First-principles data

Q: What does DFT (PBEsol) give for Nb2OC (Imm2)?
A: The volume per atom is 11.0 Å3/atom.